Relaxed structures from a DFT study of Mg on Al's site at the Sb core of the 30° Shockley partial in AlSb (F-43m)

They can include metastable forms and reference structures, such as a clean host or a free molecule. Learned potentials proposed many of the starting structures, and made any amorphous part.

The defect in the dipole's cell (Al287MgSb288), relaxed in r2SCAN:
576
Lattice="23.3494 -21.4254 1.0394 22.1577 21.4254 -0.9375 0 0 17.4789" pbc="T T T"
Sb 13.607 10.246 -0.399
Al 16.148 11.126 -0.263
Al 31.294 11.14 -0.33
Sb 18.728 6.683 -0.211
Sb 26.309 6.67 -0.179
Al 21.254 7.562 -0.178
Al 28.824 7.555 -0.237
Sb 21.227 10.238 -0.195
Sb 28.79 10.227 -0.244
Al 23.751 11.122 -0.19
Sb 16.18 13.811 -0.237
Sb 23.752 13.797 -0.152
Al 18.718 14.696 -0.161
Al 26.27 14.686 -0.185
Sb 23.873 3.107 -0.088
Al 18.81 4.009 -0.143
Al 26.386 3.998 -0.115
Sb 18.79 17.375 -0.067
Sb 26.292 17.359 -0.103
Al 24.001 0.435 0.043
Al 21.328 18.282 -0.043
Sb 14.12 -0.508 0.145
Al 16.567 0.458 0.054
Al 14.149 -3.179 0.298
Al 29.271 -3.117 0.255
Sb 34.463 -3.907 0.415
Al 11.684 -6.862 0.502
Al 34.443 -6.612 0.522
Sb 11.712 -4.234 0.513
Sb 9.135 -7.631 0.64
Al 6.637 -3.159 0.763
Al 37.023 -3.068 0.908
Sb 6.676 -0.475 0.908
Al 4.237 0.488 1.031
Sb 44.898 -0.462 1.163
Al 42.399 0.448 1.234
Sb 4.569 3.147 1.289
Sb 37.195 -0.408 1.374
Al 7.132 4.008 1.377
Sb 7.245 6.695 1.486
Al 37.579 4.08 1.618
Sb 37.623 6.741 1.66
Al 9.8 7.579 1.716
Sb 12.456 3.062 1.795
Sb 35.074 3.255 1.814
Al 32.587 7.619 1.807
Sb 32.569 10.279 1.831
Al 12.341 11.177 1.76
Al 14.945 3.986 1.937
Sb 14.902 6.675 1.875
Sb 30.095 6.679 1.939
Sb 17.427 10.244 1.933
Al 27.53 11.115 1.949
Sb 10.416 -0.647 2.003
Al 30.161 4.003 2.007
Sb 22.524 6.673 2.016
Al 17.432 7.562 1.959
Al 25.044 7.557 2.006
Sb 25.011 10.231 1.992
Al 19.958 11.127 1.988
Sb 19.976 13.807 2.027
Sb 27.521 13.787 1.982
Al 22.503 14.698 2.043
Sb 32.742 -0.453 2.121
Sb 20.077 3.116 2.073
Sb 27.655 3.108 2.072
Al 22.597 3.999 2.084
Sb 22.559 17.375 2.137
Al 25.083 18.283 2.111
Sb 25.303 -0.458 2.223
Al 20.234 0.447 2.248
Al 27.814 0.436 2.184
Al 12.816 0.468 2.24
Sb 17.728 -0.447 2.3
Sb 20.397 -18.297 2.394
Al 22.916 -17.389 2.352
Sb 22.994 -14.713 2.44
Al 25.525 -13.824 2.448
Sb 22.93 -4.013 2.379
Al 17.876 -3.119 2.408
Al 25.452 -3.129 2.383
Al 17.975 -13.805 2.507
Sb 17.981 -11.135 2.536
Sb 25.55 -11.145 2.482
Al 28.085 -10.261 2.529
Al 20.498 -10.247 2.485
Sb 20.473 -7.574 2.469
Sb 28.074 -7.581 2.5
Al 22.994 -6.687 2.451
Sb 15.378 -4.035 2.504
Sb 30.564 -4.008 2.481
Al 33.091 -3.077 2.534
Al 15.423 -6.707 2.554
Al 30.606 -6.685 2.581
Al 10.398 -3.261 2.619
Al 35.055 0.717 2.626
Sb 33.157 -11.153 2.673
Al 12.936 -10.287 2.677
Sb 12.922 -7.625 2.712
Sb 35.715 -7.55 2.738
Al 7.874 -6.75 2.839
Sb 7.885 -4.088 2.902
Al 38.263 -6.7 2.977
Al 8.1 0.467 2.983
Sb 38.324 -4.019 3.069
Al 40.885 -3.144 3.165
Sb 3.08 -0.46 3.233
Al 0.589 0.459 3.298
Sb 41.151 -0.474 3.4
Al 38.653 0.399 3.511
Sb 8.4 3.059 3.505
Sb 38.802 3.1 3.754
Sb 11.072 6.688 3.904
Al 36.368 7.611 3.864
Mg 11.05 3.892 4.008
Al 33.87 4.178 4.008
Sb 33.83 6.817 3.999
Al 13.584 7.578 4.024
Sb 13.624 10.272 3.969
Al 31.309 11.141 4.036
Al 28.832 7.568 4.128
Sb 28.797 10.24 4.124
Al 16.155 11.148 4.106
Sb 16.177 13.832 4.137
Sb 16.245 3.118 4.183
Sb 31.428 3.106 4.179
Al 18.777 3.996 4.236
Sb 18.718 6.674 4.158
Sb 26.318 6.673 4.188
Al 21.246 7.558 4.193
Sb 21.227 10.236 4.175
Al 23.752 11.124 4.18
Sb 23.764 13.802 4.216
Al 18.714 14.704 4.214
Al 26.285 14.695 4.184
Al 31.522 0.41 4.332
Sb 23.877 3.109 4.277
Al 26.387 3.999 4.25
Sb 18.773 17.381 4.316
Sb 26.338 17.374 4.266
Al 21.308 18.283 4.334
Sb 21.535 -0.452 4.421
Sb 29.021 -0.459 4.414
Al 24.039 0.438 4.399
Al 16.395 0.455 4.45
Sb 24.157 -18.288 4.533
Al 26.696 -17.387 4.542
Al 19.143 -17.398 4.595
Sb 26.785 -14.71 4.635
Al 21.735 -13.821 4.633
Sb 24.261 -7.579 4.644
Sb 19.15 -4.017 4.589
Sb 26.731 -4.022 4.59
Al 21.66 -3.123 4.555
Al 29.257 -3.122 4.632
Sb 13.868 -0.465 4.565
Sb 19.217 -14.719 4.676
Al 29.331 -13.828 4.702
Sb 21.754 -11.144 4.667
Sb 29.363 -11.142 4.726
Al 16.723 -10.256 4.732
Al 24.28 -10.256 4.663
Sb 16.7 -7.587 4.722
Al 19.211 -6.689 4.655
Al 26.791 -6.697 4.671
Al 14.098 -3.128 4.674
Sb 14.216 -11.16 4.83
Al 31.903 -10.246 4.847
Sb 31.915 -7.55 4.79
Sb 34.483 -3.905 4.781
Al 11.625 -6.689 4.877
Al 34.451 -6.612 4.889
Sb 11.589 -3.994 4.89
Sb 9.13 -7.618 5.008
Al 6.707 -3.159 5.138
Sb 6.969 -0.484 5.244
Al 35.114 0.716 5.241
Al 37.064 -3.101 5.258
Al 4.446 0.456 5.375
Sb 44.82 -0.46 5.559
Al 42.321 0.451 5.641
Sb 37.43 -0.475 5.722
Sb 4.611 3.128 5.683
Al 7.173 3.986 5.698
Sb 7.26 6.678 5.839
Al 37.605 4.082 5.956
Sb 37.631 6.743 6.029
Al 9.807 7.578 6.037
Sb 35.116 3.232 6.138
Al 12.341 11.178 6.127
Sb 14.89 6.657 6.231
Al 32.58 7.629 6.209
Sb 32.566 10.287 6.214
Sb 12.474 2.994 6.298
Al 30.149 4.009 6.344
Sb 30.088 6.684 6.308
Al 17.423 7.552 6.326
Sb 17.424 10.237 6.299
Al 27.529 11.11 6.32
Sb 20.082 3.117 6.437
Sb 27.646 3.109 6.442
Al 14.961 3.964 6.37
Sb 22.526 6.672 6.383
Al 25.046 7.555 6.372
Sb 25.01 10.229 6.361
Al 19.956 11.122 6.357
Sb 19.98 13.802 6.392
Sb 27.516 13.78 6.358
Al 22.507 14.696 6.408
Sb 32.96 -0.393 6.476
Al 22.601 3.998 6.45
Sb 22.567 17.374 6.496
Al 25.091 18.287 6.466
Sb 17.757 -0.454 6.597
Sb 25.271 -0.461 6.613
Al 20.256 0.448 6.581
Al 27.771 0.436 6.584
Al 22.904 -17.388 6.727
Sb 20.381 -18.296 6.77
Sb 22.989 -14.711 6.812
Al 25.52 -13.817 6.818
Sb 20.471 -7.573 6.845
Al 22.991 -6.689 6.824
Sb 15.378 -4.038 6.841
Sb 22.926 -4.015 6.754
Sb 30.589 -3.986 6.846
Al 17.878 -3.124 6.762
Al 25.447 -3.131 6.757
Al 17.981 -13.802 6.874
Sb 17.982 -11.133 6.91
Sb 25.552 -11.138 6.851
Al 28.088 -10.253 6.899
Al 20.498 -10.247 6.858
Sb 28.084 -7.571 6.87
Al 15.427 -6.71 6.906
Al 30.618 -6.669 6.95
Al 33.122 -3.043 6.891
Al 12.714 0.42 6.855
Al 12.936 -10.29 7.012
Sb 12.924 -7.629 7.005
Sb 33.158 -11.153 7.068
Sb 35.711 -7.548 7.113
Al 7.87 -6.768 7.219
Al 10.378 -3.273 7.197
Sb 7.868 -4.11 7.311
Al 38.257 -6.696 7.359
Sb 38.306 -4.013 7.469
Al 40.864 -3.134 7.549
Sb 3.121 -0.454 7.527
Al 8.017 0.493 7.546
Al 0.624 0.461 7.616
Sb 10.386 -0.66 7.815
Sb 41.056 -0.456 7.823
Sb 8.476 3.123 7.919
Al 38.549 0.473 7.971
Sb 38.784 3.148 8.139
Al 36.364 7.617 8.23
Al 11.092 3.908 8.332
Sb 11.063 6.618 8.271
Sb 13.608 10.246 8.335
Al 33.868 4.057 8.351
Sb 33.855 6.728 8.357
Al 13.6 7.546 8.39
Al 31.294 11.138 8.41
Sb 31.392 3.134 8.537
Sb 18.728 6.685 8.525
Al 28.824 7.554 8.502
Sb 21.229 10.24 8.545
Sb 28.79 10.226 8.496
Al 16.148 11.126 8.472
Sb 16.18 13.811 8.502
Al 31.607 0.471 8.619
Sb 16.309 3.113 8.57
Sb 23.872 3.107 8.649
Al 18.819 4.011 8.616
Al 26.385 3.997 8.622
Sb 26.309 6.67 8.56
Al 21.255 7.564 8.561
Al 23.753 11.124 8.55
Sb 23.755 13.8 8.588
Al 18.718 14.696 8.578
Al 26.274 14.69 8.555
Sb 26.302 17.366 8.638
Sb 29.099 -0.449 8.747
Sb 18.79 17.375 8.673
Al 21.328 18.282 8.697
Sb 21.489 -0.451 8.802
Al 24 0.435 8.782
Al 16.583 0.455 8.802
Sb 24.161 -18.288 8.899
Al 26.697 -17.387 8.906
Al 21.647 -3.122 8.925
Sb 14.14 -0.517 8.915
Al 19.143 -17.393 8.974
Sb 19.216 -14.715 9.048
Sb 26.787 -14.71 8.997
Al 21.735 -13.82 9.005
Sb 21.758 -11.143 9.037
Al 24.283 -10.253 9.033
Sb 24.268 -7.577 9.013
Al 19.197 -6.687 9.027
Al 26.797 -6.691 9.039
Sb 19.133 -4.013 8.96
Sb 26.743 -4.014 8.957
Al 29.271 -3.116 8.995
Al 29.337 -13.842 9.054
Sb 29.362 -11.152 9.093
Al 16.71 -10.254 9.102
Sb 16.682 -7.582 9.094
Al 14.153 -3.187 9.055
Sb 14.193 -11.138 9.199
Al 31.896 -10.242 9.223
Sb 31.908 -7.548 9.166
Al 11.687 -6.868 9.241
Sb 11.714 -4.24 9.25
Sb 34.463 -3.908 9.157
Al 34.443 -6.613 9.264
Sb 9.137 -7.634 9.381
Al 6.648 -3.145 9.506
Al 37.022 -3.068 9.649
Sb 6.704 -0.453 9.659
Al 4.254 0.489 9.776
Sb 44.896 -0.462 9.904
Al 42.398 0.448 9.975
Sb 4.614 3.145 10.048
Sb 37.193 -0.408 10.113
Al 7.192 4.008 10.105
Sb 7.242 6.69 10.224
Al 37.576 4.08 10.356
Sb 37.621 6.741 10.399
Al 9.798 7.54 10.427
Al 32.587 7.618 10.546
Al 12.342 11.166 10.497
Sb 12.444 3.071 10.589
Sb 35.071 3.255 10.552
Sb 14.908 6.679 10.605
Sb 32.569 10.277 10.571
Sb 10.438 -0.671 10.738
Al 14.972 3.999 10.701
Al 30.161 4.003 10.746
Sb 30.095 6.679 10.678
Al 17.443 7.563 10.697
Al 25.046 7.558 10.745
Sb 17.426 10.244 10.672
Sb 25.012 10.231 10.732
Al 19.958 11.127 10.727
Al 27.531 11.115 10.689
Sb 27.522 13.786 10.722
Sb 20.092 3.114 10.82
Sb 27.656 3.109 10.81
Al 22.608 4 10.827
Sb 22.526 6.674 10.755
Sb 19.976 13.807 10.766
Al 22.504 14.698 10.783
Al 25.085 18.284 10.849
Sb 32.741 -0.453 10.861
Al 27.814 0.437 10.922
Sb 22.561 17.375 10.876
Sb 17.741 -0.452 11.046
Sb 25.304 -0.458 10.961
Al 12.825 0.446 11.009
Al 20.245 0.445 10.992
Sb 20.395 -18.297 11.137
Al 22.913 -17.388 11.096
Sb 22.931 -4.014 11.116
Al 25.453 -3.129 11.121
Sb 22.994 -14.713 11.181
Al 17.974 -13.805 11.245
Al 25.525 -13.822 11.187
Sb 25.548 -11.144 11.221
Al 20.497 -10.247 11.223
Sb 20.473 -7.574 11.206
Sb 28.073 -7.583 11.24
Al 22.994 -6.687 11.189
Sb 30.563 -4.007 11.223
Al 17.882 -3.124 11.151
Sb 17.98 -11.136 11.273
Al 28.083 -10.263 11.266
Al 15.426 -6.714 11.297
Al 30.604 -6.683 11.325
Sb 15.386 -4.044 11.253
Al 33.09 -3.077 11.274
Sb 33.165 -11.183 11.426
Al 12.937 -10.289 11.417
Al 10.403 -3.283 11.361
Al 35.054 0.717 11.365
Sb 12.923 -7.628 11.452
Sb 35.713 -7.559 11.479
Al 7.875 -6.754 11.578
Sb 7.887 -4.091 11.641
Al 38.261 -6.705 11.716
Al 8.162 0.462 11.735
Sb 38.322 -4.024 11.809
Al 40.883 -3.146 11.904
Sb 3.081 -0.459 11.969
Al 0.589 0.46 12.036
Sb 41.147 -0.476 12.138
Al 38.65 0.399 12.251
Sb 8.502 3.087 12.289
Sb 38.797 3.1 12.493
Al 36.368 7.61 12.604
Al 11.085 3.906 12.695
Al 33.87 4.178 12.748
Sb 11.071 6.613 12.654
Sb 33.83 6.816 12.739
Sb 13.608 10.244 12.709
Al 13.607 7.545 12.769
Al 16.146 11.131 12.846
Al 31.31 11.139 12.775
Sb 16.259 3.112 12.928
Sb 31.427 3.106 12.919
Sb 18.722 6.675 12.899
Sb 26.32 6.674 12.927
Al 21.251 7.559 12.933
Al 28.833 7.568 12.868
Sb 21.228 10.237 12.914
Sb 28.798 10.24 12.863
Al 23.753 11.125 12.92
Sb 16.17 13.818 12.877
Al 26.287 14.697 12.923
Sb 23.887 3.109 13.018
Al 18.793 3.999 12.98
Al 26.394 3.999 12.99
Sb 23.765 13.804 12.956
Al 18.709 14.696 12.953
Sb 26.342 17.377 13.004
Al 24.045 0.438 13.14
Al 31.521 0.41 13.071
Sb 18.769 17.375 13.055
Al 21.305 18.28 13.071
Sb 21.543 -0.455 13.163
Sb 29.019 -0.457 13.153
Al 16.408 0.448 13.194
Sb 24.166 -18.288 13.272
Al 19.137 -17.397 13.333
Al 26.708 -17.385 13.281
Sb 19.156 -4.021 13.33
Sb 26.731 -4.021 13.329
Al 21.665 -3.126 13.295
Sb 13.879 -0.47 13.32
Sb 19.215 -14.719 13.415
Sb 26.784 -14.708 13.375
Al 21.733 -13.819 13.372
Al 29.329 -13.828 13.442
Sb 21.752 -11.142 13.406
Al 24.277 -10.253 13.401
Sb 24.26 -7.577 13.383
Al 19.213 -6.693 13.396
Al 26.789 -6.696 13.41
Al 14.101 -3.139 13.42
Al 29.255 -3.119 13.372
Sb 29.361 -11.143 13.465
Al 16.724 -10.261 13.472
Sb 16.704 -7.594 13.463
Sb 31.916 -7.559 13.529
Sb 34.482 -3.909 13.52
Sb 14.216 -11.161 13.57
Al 31.904 -10.257 13.587
Al 11.628 -6.694 13.619
Al 34.45 -6.617 13.629
Sb 11.592 -3.998 13.635
Sb 9.132 -7.619 13.748
Al 6.711 -3.152 13.872
Al 37.063 -3.103 13.998
Sb 6.974 -0.47 13.976
Al 35.113 0.716 13.98
Al 4.446 0.458 14.109
Sb 44.815 -0.462 14.294
Al 42.318 0.45 14.378
Sb 4.638 3.131 14.411
Sb 37.429 -0.477 14.462
Al 7.203 4 14.478
Sb 7.251 6.685 14.587
Al 37.603 4.082 14.696
Sb 37.631 6.742 14.769
Al 9.802 7.542 14.811
Sb 35.115 3.232 14.878
Al 32.581 7.629 14.95
Al 12.342 11.169 14.871
Sb 12.395 3.05 14.959
Sb 14.894 6.661 14.986
Sb 30.089 6.684 15.048
Sb 17.422 10.235 15.04
Sb 32.567 10.286 14.955
Al 14.944 3.975 15.082
Al 30.151 4.009 15.085
Sb 22.528 6.673 15.123
Al 17.432 7.553 15.07
Al 25.048 7.556 15.111
Sb 25.011 10.229 15.1
Al 19.956 11.121 15.096
Al 27.53 11.11 15.059
Sb 19.978 13.8 15.131
Sb 27.516 13.78 15.098
Al 22.505 14.695 15.147
Sb 32.959 -0.393 15.214
Sb 20.095 3.114 15.174
Sb 27.648 3.109 15.183
Al 22.611 3.999 15.189
Sb 22.565 17.373 15.233
Al 25.088 18.286 15.203
Sb 17.762 -0.457 15.342
Al 20.261 0.445 15.32
Al 27.772 0.437 15.325
Sb 25.274 -0.462 15.355
Sb 20.377 -18.296 15.505
Al 22.898 -17.386 15.458
Sb 22.988 -14.71 15.549
Sb 22.928 -4.016 15.496
Al 17.882 -3.128 15.501
Al 25.448 -3.131 15.497
Al 17.981 -13.803 15.615
Al 25.517 -13.812 15.557
Sb 25.549 -11.135 15.588
Al 28.085 -10.251 15.638
Al 20.498 -10.247 15.598
Sb 20.472 -7.574 15.586
Sb 28.083 -7.57 15.607
Al 15.43 -6.718 15.645
Al 22.992 -6.69 15.565
Sb 15.385 -4.049 15.579
Sb 30.588 -3.984 15.583
Al 33.121 -3.043 15.629
Al 12.669 0.435 15.565
Sb 17.982 -11.134 15.652
Sb 12.925 -7.63 15.748
Al 30.617 -6.667 15.684
Sb 33.165 -11.182 15.795
Al 12.936 -10.291 15.753
Sb 35.709 -7.556 15.852
Al 10.376 -3.271 15.939
Al 7.87 -6.767 15.956
Sb 7.866 -4.108 16.046
Al 38.255 -6.701 16.099
Sb 38.304 -4.017 16.208
Al 40.863 -3.136 16.288
Sb 3.114 -0.454 16.258
Al 0.619 0.461 16.349
Al 7.999 0.494 16.293
Sb 10.366 -0.656 16.558
Sb 41.056 -0.458 16.562
Al 38.55 0.473 16.71
Sb 8.461 3.119 16.69
Sb 38.784 3.147 16.878
Sb 11.058 6.62 17.039
Al 36.364 7.617 16.971
Al 11.077 3.909 17.086
Al 33.869 4.057 17.092
Sb 33.855 6.728 17.097
Al 13.597 7.546 17.147
Sb 16.296 3.116 17.286
Sb 31.393 3.134 17.278
Al 31.607 0.471 17.358
Sb 21.49 -0.452 17.543
Sb 29.099 -0.45 17.488
Sb 24.156 -18.288 17.623
Al 26.688 -17.383 17.625
Al 19.143 -17.393 17.712
Sb 26.785 -14.707 17.732
Al 21.735 -13.82 17.745
Sb 19.134 -4.013 17.702
Sb 26.743 -4.014 17.697
Al 21.647 -3.123 17.666
Sb 19.216 -14.715 17.788
Al 29.333 -13.834 17.811
Sb 21.758 -11.143 17.777
Sb 29.36 -11.146 17.83
Al 16.711 -10.255 17.843
Al 24.283 -10.253 17.774
Sb 16.683 -7.583 17.836
Sb 24.269 -7.576 17.753
Al 19.197 -6.687 17.767
Al 26.798 -6.691 17.779
Sb 14.193 -11.139 17.939
Al 31.896 -10.241 17.948
Sb 31.908 -7.548 17.894
